DFT results

Formula; Symmetry; System; Functional; Remark; Result
SiBCN glass (H atomic fraction 8%, model stoichiometry Si28B24N54C8H10); -; one NO molecule, energetically preferred site in one glass model, centered 2.88 Å from the nearest atom of the unperturbed network, closest approach N–N at 2.73 Å; PBE0-D3(BJ) on r2SCAN+rVV10 geometries; "not checked against measurements; the glass is a bond-switching model; bonds of the glass change; the search can miss sites where the gas takes an electron or reacts; for the intact gas, which may also react with the glass; counted from a lower form of the glass"; solution energy (from the free gas, negative if bound) -0.39 eV
hafnium diboride (HfB2); P6/mmm, No. 191; point defect Ni_B, element-rich limits at μ_i = μ_i(pure element) or where a vacancy formation energy reaches zero, other compounds neglected; DFT-r2SCAN; "not checked against measurements; may not be converged with the cell's size"; "solution energy (Hf-rich, Ni from bulk Ni) 0.20 eV; solution energy (B-rich, Ni from bulk Ni) 1.80 eV"
molybdenum mononitride (MoN); Pnma, No. 62; point defect Be_N, element-rich limits at μ_i = μ_i(pure element) or where a vacancy formation energy reaches zero, other compounds neglected; DFT-r2SCAN; "not checked against measurements; the perfect host can distort, which makes this less sure"; "solution energy (Mo-rich, Be from bulk Be) 2.25 eV; solution energy (N-rich, Be from bulk Be) 3.28 eV"
vitreous InGaZnO4; -; one Ne atom, lowest-energy site in one cell, centered 2.53 Å from the nearest atom of the pristine glass, shortest contact Ne–O 2.62 Å; rev-vdW-DF2 on r2SCAN+rVV10 geometries; "not checked against measurements; a learned potential made the glass"; solution energy (from the free gas, negative if bound) 0.22 eV